Computed values

ScZnIn in F-43m, No. 216, (210) slab
functional: r2SCAN meta-GGA
vacuum work function: 3.89 eV

Pb2TiVO6 in I4mm
functional: r2SCAN+rVV10
computed E_gap: 1.18 eV

Sc2S3 in R-3c
functional: r2SCAN+rVV10
volume per atom: 21.0 Å³ per atom

CaZrWN4 in Pnma, No. 62
functional: r2SCAN meta-GGA
ρ_calc: 5.90 g cm⁻³
cohesive energy: 6.27 eV/atom

YZrNi2Si2 in P63/mmc
functional: r2SCAN meta-GGA
volume per atom: 16.5 Å³ per atom

Ag2CuAsO4 in P1, No. 1
functional: derived from DFT (r2SCAN)
r²SCAN bandgap before the G₀W₀ correction: 0.31 eV

Sr2Ga3Si4 in C2/m, No. 12
functional: r2SCAN meta-GGA
net spin moment: 0.00 Bohr magnetons per atom

Cu4IrO4 in Pmmm, No. 47
functional: r2SCAN meta-GGA
volume per atom: 11.0 Å³ per atom

HgGeSe in P21/m, (110) surface
functional: r2SCAN+rVV10
E_surf: 0.36 J m-2

Ag7Mg7Fe3AlO3F27 in P3, No. 143
functional: r2SCAN+U
volume per atom: 12.1 Å³ per atom

Mn3AlO6 in Ia-3, No. 206
functional: r2SCAN+U
bulk modulus B_0: 197 GPa

Sr7Cu4Tc6O21 in Fmmm, No. 69
functional: r2SCAN+U
ρ_calc: 5.71 g cm⁻³
total density of states (TDOS) at E_F: 0.139 per eV per atom